{"formula": "low-density non-crystalline InGaZnO4 (mass density 4.75 g/cm³)", "case": "O atom (bonded to 1 In, 1 Ga and 1 Zn at 1.78 to 2.05 Å), pristine, quenched model 3", "xc": "r²SCAN with semicore states", "remark": "such values missed their lab check; a learned potential made the glass", "nuclear quadrupole coupling constant C_Q of ¹⁷O [MHz]": 4.73}
{"formula": "a-SiO2 slab with 4.1 surface OH per nm²", "case": "reaction O-H* + Si(NCO)4 → O-Si(NCO)3* + HNCO, cell footprint 1.45 nm², gas pressure set to 10 Pa", "xc": "transition-state theory on ωB97M-V//r²SCAN+rVV10", "remark": "not checked against measurements; one patch of a glass that a learned potential made; the slab has a lower form", "Arrhenius activation energy of the gaseous product's desorption step, 250 °C [eV]": 0.46, "decadic logarithm of the rate constant for release of the gaseous product from the surface in s⁻¹ at 250 °C": 12.4}
{"formula": "4H-SiC", "sg": "P63mc", "case": "interstitial Mg, 4H polytype, charge +2, no free-carrier scattering, 1e20 defects/cm³, averaged over directions", "xc": "HSE06 (partly with r²SCAN force constants) + T-matrix and Boltzmann transport", "remark": "the same calculation in r2SCAN missed its lab check on dopants that give free carriers; the defect's scattering is probably a little low; from a small supercell, whose images affect the defect strongly", "κ_lat at 300 K with defect-induced IFC changes alone (defect mass set to zero) [W/(m·K)]": 330}
{"formula": "Si(100)-(2×1), with one H on each dimer atom", "case": "etch step (*Si)2(*SiH)SiH + CF2(g) → (*Si)2SiH-CF2-*SiH (CF2 inserting into the Si-Si dimer bond), 1.18 nm² cell", "xc": "HSE06-D3(BJ)//r²SCAN+rVV10 with a CCSD(T) cluster correction", "remark": "not checked against measurements", "adsorption energy before reaction (negative if bound) [eV]": -0.13, "E(product) − E(separated reactants) [eV]": -2.27}
{"formula": "the reaction Ru(EtCp)2* → Ru(cyclo[C(CHCH3)CHCHCHCH])(EtCp)* + H* on Ru(0001) precovered with 3.8 NH per nm²", "case": "1.59 nm² cell", "xc": "r²SCAN+rVV10//rev-vdW-DF2", "remark": "the same calculation in rev-vdW-DF2 missed its lab check on clean surfaces' barriers; any barrier to entering the layer is left out", "transition-state energy relative to the gas-phase reactant [eV]": -0.71}
{"formula": "wurtzite gallium nitride", "sg": "P6_3mc", "case": "Ru_i, total spin moment of 1 μB in the +1 charge state and 0 μB in the 0 charge state, with a metastable structure in the 0 charge state", "xc": "r2SCAN", "remark": "one charge is never the lowest (negative U); one charge would lose its carrier to a band; such energies were too low in their lab check", "E_opt (vertical), electron photoionization to the conduction band from charge 0 [eV]": 0.97, "vertical luminescence energy for valence-band hole capture, initial defect charge 0 [eV]": 1.40}
{"formula": "hydroxylated monoclinic HfO2(-111), with 2.3 terminal OH and 2.3 bridging OH per nm²", "case": "C atom (bonded to 3 H and N; one of 8 alike) of intact adsorbed Zr(NMe2)4, coverage 0.76 per nm²", "xc": "r²SCAN ΔSCF on r²SCAN+rVV10 geometries", "remark": "not checked against measurements; at best metastable, as a reacted form is lower", "C 1s core-level shift relative to C bonded to 3 H and N in gas-phase Zr(NMe2)4 [eV]": -0.72, "initial-state C 1s binding-energy shift vs. C bound to 3 H and N in Zr(NMe2)4(g) [eV]": 0.45, "final-state (screening) part of the C 1s shift (relative to C bonded to 3 H and N in gaseous Zr(NMe2)4) [eV]": -1.17}
{"formula": "β-Si3N4(0001) with 6.0 NH2 and 6.0 NH per nm²", "case": "band of the antisymmetric C-H stretch of CH3 bonded to Si (4 modes per cell) at the reacting site after the step N-H* + SiMe3Cl → N-SiMe2Cl* + CH4, 1.5 nm² cell", "xc": "rev-vdW-DF2", "remark": "such values missed their lab check in r2SCAN+rVV10; the product may have lower forms", "harmonic vibrational frequency (intensity-weighted average) [1/cm]": 3022}
{"formula": "In-Ga-Zn oxide (amorphous, 1:3:2 metal atomic ratio)", "case": "Zn atom (neighbours O at 1.89, 2.03, 2.05 and 2.08 Å; nearest metal Ga at 3.01 Å; 4.73 Å from the defect) at an O vacancy (charge +1; the missing O was bonded to 3 Ga; nearest metals Ga at 1.7 Å, Ga at 1.7 Å, Zn at 3.1 Å, Ga at 3.3 Å and Zn at 3.3 Å)", "xc": "HSE06 on r²SCAN geometries", "remark": "not checked against measurements; a learned potential made the glass; the isotropic part lacks core polarization; this form is never the stable one in HSE06", "Fermi contact term a_iso for ⁶⁷Zn [MHz]": 12.3, "zinc-67 principal hyperfine parameter A of smallest magnitude [MHz]": 11.9, "⁶⁷Zn hyperfine tensor eigenvalue of second-largest magnitude [MHz]": 11.9, "largest-magnitude principal value of the ⁶⁷Zn hyperfine tensor [MHz]": 13.1}
{"formula": "gaseous GeH2(GeH3)⁺", "case": "singlet, cation of: (germyl)dihydridogermanium", "xc": "ωB97X-D3(BJ)", "Hirshfeld (stockholder) charge of the central Ge [e]": 0.63, "partial charge (Hirshfeld) per terminal H on the central Ge [e]": 0.01, "Hirshfeld charge on the germyl ligand [e]": 0.34}
{"formula": "TiSi2", "sg": "Fddd", "case": "Ti vacancy, with a the shortest axis and c the longest", "xc": "r2SCAN", "remark": "this method missed its lab check on diffusion in compounds", "migration energy along a [eV]": 3.83, "activation energy for diffusion along a (formation + migration), stoichiometric crystal at 300 °C [eV]": 6.44, "migration barrier along b [eV]": 3.83, "activation energy for diffusion along b (formation + migration), stoichiometric crystal at 300 °C [eV]": 6.44, "migration energy along the c axis [eV]": 3.83, "Q∥c (formation plus migration), stoichiometric crystal at 300 °C [eV]": 6.44}
{"formula": "germanium (100) surface, initially bare with p(2×2) buckled dimers, with 1.6 × 10¹⁴ F atoms/cm² adsorbed", "case": "reaction HF(g) → F(surface) + 1/2 H2(g), 1.28 nm² surface cell", "xc": "rev-vdW-DF2//r²SCAN+rVV10", "remark": "r2SCAN+rVV10 missed its lab check on metals", "integral reaction energy at this coverage, averaged from zero coverage [eV]": -0.83}
{"formula": "bimolecular gas-phase abstraction step H + SiCl(CH3)3 → Si(CH3)3 + HCl", "xc": "CCSD(T)//ωB97X-D3(BJ)", "reaction enthalpy ΔHr (298 K) [kJ/mol]": 60.8}
{"formula": "BN", "sg": "F-43m", "case": "interstitial Zn, charge +2, no free-carrier scattering, 1e20 defects/cm³", "xc": "r²SCAN + T-matrix and Boltzmann transport", "remark": "this method missed its lab check on dopants that give free carriers; the defect's scattering is probably a little low", "κL at 200 K [W/(m·K)]": 388, "κL at 400 K [W/(m·K)]": 219, "κL at 600 K [W/(m·K)]": 191}
{"formula": "reaction AlH3(N(CH3)3)* → AlH2(N(CH3)3)* + H* on Al-terminated θ-CuAl2(001)", "xc": "rev-vdW-DF2", "d(Al–H) at the transition state for the bond being cleaved [Å]": 2.58, "TS imaginary mode frequency with a frozen slab (absolute value) [1/cm]": 654, "net QTAIM charge on the adsorbate in the transition state [e]": -1.00, "ΔZPE‡ (forward) [eV]": -0.07}
{"formula": "In-Ga-Zn oxide (amorphous, 3:1:1 metal atomic ratio)", "case": "In atom (bonded to 5 O; 3.50 Å from the defect) at an O vacancy holding two H (charge 0; as two H on metals; the missing O was bonded to 1 In and 3 Zn; nearest metals Zn at 1.9 Å, Zn at 2.1 Å, In at 2.1 Å, Zn at 2.8 Å and Zn at 3.3 Å)", "xc": "LAK on r²SCAN geometries", "remark": "such values missed their lab check, which had only other elements; a learned potential made the glass; the sign means little, as η is near 1", "C_Q(¹¹⁵In) [MHz]": 276}
{"formula": "GaN (wurtzite), Sb content 8.33% of cation sites", "case": "stress-free, Ga44Sb4N48 SQS supercell, one configuration, monodomain", "xc": "r2SCAN", "remark": "not checked against measurements", "elastic constant C11 [GPa]": 299, "elastic constant C12 [GPa]": 112, "elastic constant C13 [GPa]": 99, "elastic constant C33 [GPa]": 349, "elastic constant C44 [GPa]": 86}
{"formula": "splitting of chemisorbed SiHBr3 into adsorbed SiHBr2 and a bromine adatom on Si-terminated Mo3Si(110)", "xc": "RPBE//rev-vdW-DF2", "remark": "it probably has a faster way to split; DFT didn't follow the whole path; the top lies below the separated reactants or products", "transition-state energy relative to the gas-phase reactant [eV]": 0.28}
{"formula": "outward H diffusion at Rh(111)", "case": "H adlayer at 10.6 at./nm² (6 at./cell), only the most weakly held atom starting below the surface, from its energetically preferred site within a depth of 2.15 Å to its preferred surface site", "xc": "rev-vdW-DF2", "remark": "not checked against measurements", "overall barrier height excluding zero-point energy [eV]": 0.13, "zero-point vibrational energy (ZPVE) correction to the barrier height [eV]": 0.06, "rate prefactor ν at 300 °C [s⁻¹]": 7.5e+12}
{"formula": "rock salt AlN with Ca on 4.17% of the cation sites and O on 4.17% of the anion sites", "case": "stress-free, one quasi-random Al46Ca2N46O2 cell", "xc": "r2SCAN", "remark": "the same calculation in r2SCAN+rVV10 missed its lab check", "energy relative to the wurtzite phase [meV per formula unit]": 358.6}
{"formula": "amorphous In-Ga-Zn oxide (In:Ga:Zn = 3:2:1)", "case": "O atom (neighbours Ga at 1.91 Å (which has 4 O), In at 2.10 Å (6 O), In at 2.11 Å (5 O); 2.44 Å from the defect) at an O vacancy holding one H (charge -1; as H on metal; the missing O was bonded to 2 In and 2 Ga; nearest metals Ga at 2.0 Å, In at 2.1 Å, In at 2.2 Å, Ga at 2.2 Å and In at 3.5 Å)", "xc": "LAK on r²SCAN geometries", "remark": "such values missed their lab check; a learned potential made the glass; metals trap two of the electrons, and in HSE06 such forms are almost never as stable as charge +1", "nuclear quadrupole coupling constant C_Q of ¹⁷O [MHz]": 2.32, "η (EFG)": 0.88}
{"formula": "gas-phase reaction PdCp(allyl) + HF → Pd(allyl)F + CpH", "xc": "ωB97M-V//PBE0-D3(BJ)", "remark": "not checked against measurements; the saddle lies below the separated products; the barrier from the reactants' complex may be much higher", "single-step enthalpy barrier at 298 K from separated reactants [kJ/mol]": 40.2, "single-step activation free energy from separated reactants at 298 K and 1 bar [kJ/mol]": 82, "single-step activation free energy from separated reactants at 500 K and 1 bar [kJ/mol]": 111, "single-step activation free energy from separated reactants at 700 K and 1 bar [kJ/mol]": 140}
{"formula": "bare TiN(100)", "case": "reaction C2H5O* + H2 → EtOH + H* at a full inhibitor layer of ethanol (bound by EtOH → C2H5O* + ½ H2; 6.7 per nm²), 1.78 nm² cell", "xc": "optB88-vdW//r²SCAN+rVV10", "remark": "r2SCAN+rVV10 missed its lab check on layers' densities and losses", "activation energy from the adsorbed state [eV]": 0.49, "apparent activation energy relative to the separated reactants [eV]": 0.52, "ΔEr for forming the adsorbed products from the non-interacting reactants [eV]": 0.46, "overall reaction energy, separated reactants to separated products [eV]": 2.17, "E_des of the gaseous product [eV]": 1.71}
{"formula": "gas-phase ion-pair formation e⁻ + GaCl(NEtMe) → GaCl⁻ + NEtMe⁺ (rearranged) + e⁻", "xc": "B2GP-PLYP-D3(BJ)//ωB97X-D3(BJ)", "remark": "not checked against measurements", "thermodynamic threshold (T = 0 K) [eV]": 5.91}